- monoclinic ordered Cu2ZnSnSe0.5S3.5 in Cc, dopants on mutually distant sites: MACE-MPA-0 (machine-learned potential) interaction energy of the pair (negative for attraction) -0.019 eV
- PdCd, slab model of the (110) surface, slab thickness of about 11 Å: TM density of states within about 0.2 eV of the Fermi level 0.420 states/eV per atom
- monoclinic CaCdFe2Ge4O12 in C2: DFT (PBEsol) density of states within about 0.4 eV of the Fermi level 0.238 states/eV per atom, spin polarisation near the Fermi level -92.27 %, largest spin moment on one atom 3.609 μB, energy of mixing from CaFeGe2O6 and CdFeGe2O6 in the C2/c structure 2.070 meV/atom
- monoclinic Hf6Zn5CoN2 in Cm, close dopant pair: DFT (r2SCAN) interaction energy of the pair (negative for attraction) 0.163 eV